1. W native oxide, modeled as a-WO3 with 4.1 OH/nm², reaction O-H* + Ru(tmm)(CO)3 → O-Ru(CO)3(tmm·H)* (Ru(tmm)(CO)3 = tricarbonyl(trimethylenemethane)ruthenium), 1.46 nm² slab cell, gas phase at 10 Pa: transition-state theory on HSE06-D3(BJ)//r2SCAN+rVV10 (remark: r2SCAN+rVV10 missed its lab check on sticking probabilities; one patch of a glass that a learned potential made; the product can fall back, so it assumes a further step that takes 1 s) log10 of the net rate per site in s⁻¹ at 150 °C, ignoring competing reactions -2.9, log10 of the net rate per site in s⁻¹ at 250 °C, ignoring competing reactions -4.8, log10 of the net rate per site in s⁻¹ at 350 °C, ignoring competing reactions -6.2, log10 of the net rate per site in s⁻¹ at 450 °C, ignoring competing reactions -7.3
2. SiH(NMe2)3 adsorbed on Si(100)-(2×1), with one OH and one H on each dimer, and every OH on the same side of the row, undissociated, 0.85 molecules/nm²: r2SCAN+rVV10 shortest H-bond distance r(H···N), surface O-H donor 1.67 angstrom, largest Δd(Si-N) on adsorption 0.045 angstrom, largest Δd(C-N) on adsorption 0.025 angstrom
3. the gas-phase ion-pair formation e⁻ + MoClBr2 → MoBr2⁺ + Cl⁻ + e⁻: PBE0-D3(BJ)//ωB97X-D3(BJ) (remark: not checked against measurements) thermodynamic threshold (T = 0 K) 8.82 eV
4. amorphous In-Ga-O with In:Ga = 3:1, In atom (bonded to 5 O; to 6 O without the defect; 2.45 Å from the defect) at an O vacancy (charge 0; the missing O was bonded to 3 In and 1 Ga; nearest metals Ga at 1.6 Å, In at 1.9 Å, In at 2.4 Å, In at 2.5 Å and In at 3.7 Å): r2SCAN (remark: not checked against measurements; a learned potential made the glass; with the core hole its sign may differ) initial-state In 1s core-level binding energy shift relative to the In average in the defect-free film -0.12 eV, initial-state In 1s core-level binding energy shift relative to the same atom in the defect-free structure 0.27 eV
5. gaseous SiMe3(tBu), name: (tert-butyl)trimethylsilane: ωB97M-V without VV10//ωB97X-D3(BJ) dipole moment 0.10 D
6. subsurface interstitial B under the Si-terminated TaSi2(10-12) surface, 1.0 B atoms/nm², most stable site up to 2.15 Å deep: r2SCAN+rVV10 on rescaled rev-vdW-DF2 geometries (remark: the same calculation in rev-vdW-DF2 missed its lab check on pure metals) absorption energy of B relative to BH3(g) − 3/2 H2(g) (negative = exothermic) -0.62 eV, energy referenced to boron adsorbed on the surface 0.33 eV
7. gas-phase reaction MoOCl3 → MoOCl2 + Cl: ωB97M(2)//PBE0-D3(BJ) bond dissociation enthalpy (BDE) at 298 K 325.2 kJ/mol
8. P42/nmc-phase HfO2 whose cation sites are 6.25% Mn and whose O sites are 3.12% vacant, the vacancies compensating the dopant, cell and ions relaxed to zero stress, single Hf30Mn2O62 SQS cell: LDA (remark: not checked against measurements; the tetragonal cell is distorted, and is tetragonal only on average) mean electronic dielectric constant 5.19
9. orthorhombic Ru2Si (space group #62), vacancy-mediated Si self-diffusion jump, d = 3.47 Å, Δ(x, y, z) = (-0.5, 0, -0.3) in fractional coordinates: PBEsol (remark: not checked against measurements) energy barrier Eb 3.31 eV
10. monoclinic InGaZnO4 (space group #10), N interstitial, Ga and Zn ordered in rows, charge +2, C1 symmetry, local vibrational mode: the 2nd highest of 3 found about its light atoms, an asymmetric O-N-O stretch: r2SCAN (remark: further local modes may be missing) mode kinetic energy fraction on the defect N 0.64, squared amplitude of the normalised mass-weighted eigenvector on one O atom at a distance of 1.37 Å from the defect N 0.21, squared amplitude of the normalised mass-weighted eigenvector on one O atom at a distance of 1.34 Å from the defect N 0.14
11. atomic O adsorbed on hydroxylated monoclinic HfO2(-111), with 2.3 terminal OH, 2.3 bridging OH and 2.3 H2O per nm², adsorbate surface density 0.76 × 10¹⁸ m⁻²: r2SCAN+rVV10 (remark: not checked against measurements) adsorption energy, defined as E(adsorbate/surface) − E(surface) − E(free adsorbate) -2.50 eV, adsorption energy referenced to half a gas-phase O2 molecule 0.33 eV
12. gaseous benzotriazole: B2GP-PLYP-D3(BJ)//ωB97X-D3(BJ) (remark: not checked against measurements; more diffuse functions might bind the anion more; the ion is at best metastable) VDE (anion) -0.14 eV
13. TiF2* → TiF* + F* on C49 TiSi2(021) (Si-terminated, a < c < b setting): optB88-vdW//rev-vdW-DF2 (remark: this method puts whole depositions too far uphill; the surface itself rearranges) reaction energy relative to isolated adsorbed species, without coadsorbate interactions 0.07 eV
14. BH3 adsorbed on Ru(0001) precovered with 5.9 Cl per nm², 1.02 nm² cell: optB88-vdW//rev-vdW-DF2 (remark: the same calculation in rev-vdW-DF2 missed its lab check on clean surfaces) energy of adsorption (negative = exothermic) -2.05 eV, shift in adsorption energy vs. the clean surface (positive if weaker) 0.71 eV
15. cubic GaAs (space group #216), intrinsic stacking fault (ISF) on (111), in-plane biaxial strain of +2% (positive = tensile), periodic array with 45 Å spacing: TASK on r2SCAN geometries (remark: not checked against measurements; a shift away from the gap comes only from the repetition) computed band gap reduction -0.016 eV, valence band edge shift with respect to the perfect crystal -0.006 eV, conduction band offset relative to the perfect crystal (positive upward) 0.010 eV
16. gaseous VOBr, name: bromooxovanadium: PBE0-D3(BJ)//ωB97X-D3(BJ) (remark: not checked against measurements) vertical ionization potential 9.29 eV, ionization energy (adiabatic) 8.73 eV, VEA 1.74 eV, adiabatic electron affinity (AEA) 1.87 eV, VDE (anion) 1.99 eV
17. O vacancy (V_O) in an MIM stack of monoclinic HfO2(010) with TiN(001) electrodes, 7.5 more O atoms/nm², within the monoclinic HfO2 layer, d = 6.7 Å from the electrode's outermost plane, interface 2, 3 Hf neighbours, 9.4×10¹³ cm^-2: HSE06 (remark: one site in one model) charge state adopted at the electrode's Fermi energy 2 e, number of electrons transferred from the defect to the electrode (Bader) 0.76, shortest distance across the vacancy, Hf-Hf 3.68 angstrom
18. gaseous PF2Cl, name: chlorodifluorophosphine: CCSD(T)//ωB97X-D3(BJ) (remark: not checked against measurements) ionization energy (adiabatic) 10.65 eV, adiabatic electron affinity (AEA) 0.55 eV, VDE (anion) 3.39 eV
19. reaction 1/2 [Al(N(CH3)2)3]2(g) + IrCp(CO)2(g) → IrAl(s) + CpH(g) + 3 CH3NCH2(g) + 2 CO(g) + H2(g): r2SCAN+rVV10//rev-vdW-DF2 (remark: this method missed its lab check, putting depositions too far uphill) ΔE_elec of reaction 5.05 eV, reaction free energy at 200 °C with each gas at 1 bar 0.40 eV, reaction free energy at 300 °C with each gas at 1 bar -0.44 eV, reaction free energy at 400 °C with each gas at 1 bar -1.28 eV
20. single Rh adatom at an A-type step on Rh(111) with Bi in every other edge site: r2SCAN+rVV10 (remark: this method missed its lab check on metal adatoms; the adatom is metastable, as it's lower once it enters or rearranges the surface; the slab's magnetism may be an artefact; the added element's arrangement is assumed) adsorption energy at the step foot, relative to the free atom (negative = bound) -5.058 eV
21. surface reaction Sc(CH3)Br2(ads) + H(ads) → ScBr2(ads) + CH4(ads) on Al/Sc-terminated Al3Sc(111): rev-vdW-DF2 (remark: the saddle is only one stage's, and another may be higher; DFT didn't follow the whole path) Sc–C distance in the transition state, breaking bond 2.29 angstrom, C-H separation at the saddle point for the nascent bond 1.64 angstrom, ν‡ (magnitude of the imaginary frequency, fixed slab) 937 cm-1, net Bader charge of the adsorbate at the transition state -0.72 e, zero-point energy correction to the forward activation energy -0.02 eV
22. interstitial O in amorphous In-Ga oxide (In:Ga = 1:2), at a site where it rests at charge 0 as a peroxide ion, with O bonded to Ga at 1.93 Å, In at 2.58 Å, and O bonded to In at 2.09 Å, In at 2.22 Å: DD-PBE0 (remark: a learned potential made the glass; not checked against measurements, and a related check on crystals missed; a single hole may be bound too weakly; one site in one model) (0/-1) CTL below the CBM 0.92 eV, (-1/-2) CTL below the CBM 2.00 eV, (0/-1) CTL above the VBM 2.87 eV, (-1/-2) CTL above the VBM 1.80 eV
23. amorphous Ga-Zn-O with Ga:Zn = 1:5, O atom (bonded to 4 Zn at 1.88 to 2.34 Å), sample 2, generated by quenching, no defect introduced: HSE06 on r2SCAN geometries (remark: such values missed their lab check; a learned potential made the glass; the sign means little, as η is near 1) ¹⁷O NMR quadrupolar coupling parameter C_Q 3.24 MHz
24. surface reaction BN(ads) → B(ads) + N(ads) on Ir(211): harmonic transition-state theory on optB88-vdW//rev-vdW-DF2 (remark: the same calculation in rev-vdW-DF2 missed its lab check on barriers; the barrier may be too low, as DFT didn't follow the whole path) log10 of the forward rate constant in s⁻¹ at 200 °C -0.5, log10 of the forward rate constant in s⁻¹ at 300 °C 1.8, log10 of the forward rate constant in s⁻¹ at 400 °C 3.5, 300 °C reverse rate constant per site at unit coverages, log10(k/s⁻¹) 2.0